First-principles data

crystal	space group	method	remark	alloy formation enthalpy from the P-3m1 parent compounds HfS2 and HfTe2 [meV per atom]
Hf4S3Te5	Cm, No. 8	optB88-vdW	doubtful: it includes the strain energy of another functional's geometry	24.90